With DFT (PBE), we obtain for Cs2CdPbF6 [Fm-3m, cubic] (1 + 1 superlattice) a mean electron effective mass of 0.67 m_e.